DFT results

Task: estimate the DFT-PBEsol result for the (110) surface of YAlC (Cmcm) (9.7 Å film).
Answer: work function Φ 3.27 eV

Q: What does vdW-DF3-opt1 give for the (101) surface of HfTa2Ge2 (P4/mbm) (12.5 Å film)?
A: The work function Φ is 4.14 eV.

Task: estimate the DFT-HSE06 result for the orthorhombic Al2AuTi3 (100) surface (Cmmm, no. 65) (7.8 Å thick).
Answer: work function Φ 4.05 eV

Q: What does DFT-HSE06 give for the (101) surface of CaRhSb2 (P4/nmm) (7.9 Å film)?
A: The work function Φ is 4.30 eV.

Task: estimate the DFT-r2SCAN result for a (10-11) surface slab of In4IrRh2 (film thickness ~8 Å, plane indexed on the ordered lattice, Ga replacing the outermost In atoms).
Answer: work function Φ 4.31 eV

Task: estimate the DFT-PBEsol result for the rhombohedral Ru4V3Zn (11-20) surface (R-3m, no. 166) (10.5 Å thick).
Answer: work function Φ 4.91 eV

Task: estimate the DFT-HSE06 result for a (001) film of LiInF3 (about 13 Å thick (on the ordered crystal's own axes)).
Answer: work function Φ 5.41 eV

Q: What does DFT-HSE06 give for the (11-20) surface of Ti6GaN (R-3) (7.7 Å film)?
A: The work function Φ is 3.68 eV.

Q: What does DFT-r2SCAN give for the tetragonal NiY2Zn (110) surface (P4/mmm, no. 123) (12.1 Å thick)?
A: The work function Φ is 3.36 eV.

Task: estimate the vdW-DF3-opt2 result for the (10-11) surface of ScCo6Ge4Si2 (P6/mmm) (7.4 Å film).
Answer: work function Φ 5.11 eV

Task: estimate the r2SCAN+SOC result for the hexagonal GaMgPt2 (10-10) surface (P63/mmc, no. 194) (11.0 Å thick).
Answer: work function Φ 4.47 eV

Task: estimate the DFT-HSE06 result for a sheet of NbW2S3Te3 (Cm) (3 layers) (remark: doubtful).
Answer: work function Φ 5.06 eV

Q: What does vdW-DF2 give for the (001) surface of Ca4PdIn (C2/c) (11.2 Å film)?
A: The work function Φ is 2.11 eV.

Task: estimate the SG4 result for the orthorhombic Au2Cu3 (110) surface (Immm, no. 71) (8.6 Å thick).
Answer: work function Φ 4.88 eV

Q: What does DFT-HSE06 give for a sheet of NbSn2S6?
A: The work function Φ is 5.73 eV.

Q: What does DFT-PBEsol give for a (110) surface slab of TiV2 (thickness ≈ 9 Å, Zr substituted for the outermost Ti)?
A: The work function Φ is 4.25 eV.

Task: estimate the BEEF-vdW result for the rhombohedral AlBaCu2 (11-20) surface (R-3m, no. 166) (12.8 Å thick).
Answer: work function Φ 3.16 eV

Task: estimate the r2SCAN+D3(BJ) result for the (110) surface of Zr4CN3 (P4/mmm) (11.5 Å film).
Answer: work function Φ 2.36 eV

Q: What does DFT-r2SCAN give for the tetragonal HfSnZr (100) surface (P4/nmm, no. 129) (10.2 Å thick)?
A: The work function Φ is 3.95 eV.

Task: estimate the r2SCAN+SOC result for the hexagonal Au2Ga2Sn (0001) surface (P63/mmc, no. 194) (6.4 Å thick) (remark: doubtful).
Answer: work function Φ 4.36 eV

Task: estimate the DFT-r2SCAN result for the monoclinic Nb2Te3 (010) surface (P21/m, no. 11) (8.9 Å thick).
Answer: work function Φ 4.71 eV

Task: estimate the DFT-PBEsol result for the rhombohedral CGaZr2 (11-20) surface (R-3m, no. 166) (4.9 Å thick).
Answer: work function Φ 3.46 eV

Task: estimate the DFT (LDA) result for the hexagonal Co2GeMn2Si (11-20) surface (P-6m2, no. 187) (6.0 Å thick).
Answer: work function Φ 4.87 eV

Q: What does DFT-HSE06 give for the (11-20) surface of In5Te2Se2S (R3m) (6.2 Å film)?
A: The work function Φ is 4.53 eV.

Task: estimate the HISS result for a (11-20) film of Mn3N (about 8 Å thick, with Re for the outermost Mn) (remark: doubtful: this k-mesh is coarse for a metal).
Answer: work function Φ 4.74 eV

Task: estimate the DFT-r2SCAN result for a (100) surface slab of Ga3LaZn (thickness ≈ 9 Å, In substituted for the outermost Ga).
Answer: work function Φ 4.06 eV

Task: estimate the SOGGA result for the tetragonal CaLa4Mg5 (110) surface (P4/mmm, no. 123) (11.1 Å thick).
Answer: work function Φ 3.06 eV

Q: What does DFT-PBEsol give for the (11-20) surface of V4InC2Sb (P-6m2) (6.1 Å film)?
A: The work function Φ is 4.11 eV.

Task: estimate the DFT-PBEsol result for the (110) surface of SrRh2As2 (P21/c) (7.8 Å film).
Answer: work function Φ 4.22 eV

Task: estimate the DFT-PBEsol result for the tetragonal BaCaSb (001) surface (P4/nmm, no. 129) (17.6 Å thick).
Answer: work function Φ 2.16 eV

Task: estimate the WC result for the tetragonal Cu4Pd5 (101) surface (I4/mmm, no. 139) (6.7 Å thick).
Answer: work function Φ 4.88 eV

Task: estimate the DFT-PBEsol result for the monoclinic Cu2In2Sb (100) surface (C2/m, no. 12) (4.3 Å thick).
Answer: work function Φ 4.52 eV